First-principles data

DEVSIM on a coarser mesh, from AMSET on HSE06's bands predicts that Pb2Se5 (space group P21212, #18) (level: amset-hse06, length: 12, thickness: 3, oxide: 0.7, gates: 2, supply: 0.6, off: -8) has an on-state current of the ring oscillator's n-channel transistor of 478 μA/μm and an Ion,p (ring oscillator) of 616 μA/μm.
DEVSIM on a coarser mesh, from AMSET on HSE06's bands predicts that PbSe4 (space group P1, #1) (level: amset-hse06, length: 12, thickness: 3, oxide: 0.7, gates: 2, supply: 0.6, off: -8) has an on-state current of the ring oscillator's n-channel transistor of 794 μA/μm and an Ion,p (ring oscillator) of 615 μA/μm.